Simulation summary

* rhombohedral AlAs2In3Sb2 in R3m, #160: DFT-HSE06 calculated occupied-unoccupied gap 0.179 eV
* Hf4NbMoC2N4 in P1: DFT-r2SCAN mean bond length at the C site for 6-fold coordination 2.253 angstrom
* cubic hafnium rhodium boride HfRh3B in Pm-3m, #221, neutral V_{Rh} center, pure-element reservoirs, 35-atom supercell: SCAN+rVV10 (remark: doubtful: it includes the strain energy of another functional's geometry) E_form 0.81 eV
* 1T-titanium disulfide, Ir_{Ti} center, sublattice concentration 1/9: rVV10 energy of substitution 3.39 eV
* Sn4Ge4Se5Te3 in Pm: rev-vdW-DF2 calculated bandgap 0.39 eV
* tetragonal AsFrNa2S4(100) surface in I-42m, #121, slab thickness = 10.8 Å: HISS conduction band minimum below the vacuum level 2.81 eV
* rhombohedral Ti-Al compound Ti7Al6 in R-3m, #166, neutral V_{Al} center, supercell of 52 atoms: DFT-r2SCAN density of states N(E) averaged over approximately EF ± 0.4 eV 0.801 states/eV per atom
* Sc4IrZn3 in P4/mmm, neutral Zn vacancy (site 1 of 3), 32-atom cell: DFT-HSE06 density of states N(E) averaged over approximately EF ± 0.4 eV 0.476 states/eV per atom
* antiperovskite CLa3Pb: DFT-HSE06 density of states N(E) averaged over approximately EF ± 0.4 eV 0.432 states/eV per atom
* rhombohedral As2SeTe2 in R-3m, #166, freestanding sheet, layer count 2: PBEsol+D3(BJ) conduction band minimum below the vacuum level 4.22 eV
* tetragonal La-Sc-Ga compound LaScGa2 in P4/mmm, #123: DFT-HSE06 density of states N(E) averaged over approximately EF ± 0.4 eV 0.452 states/eV per atom, Hill shear modulus 37.79 GPa, Young's modulus (Voigt–Reuss–Hill average) 95.51 GPa, elastic stiffness constant C11 87.51 GPa, elastic stiffness constant C12 60.68 GPa, elastic stiffness constant C13 48.28 GPa
* orthorhombic hafnium gold nitride HfAuN(100) surface in Pmmn, #59, slab thickness = 9.2 Å: DFT-PBEsol density of states N(E) averaged over approximately EF ± 0.2 eV 0.215 states/eV per atom